DFT results

compound	case	method	remark	adsorption energy (negative if bound) [eV]
SiCl4 on the Si(100)-(2×1):Cl surface, one Cl on every dimer atom	molecularly adsorbed at 0.85 per nm²	ωB97M-V//r2SCAN+rVV10	not checked against measurements	-0.32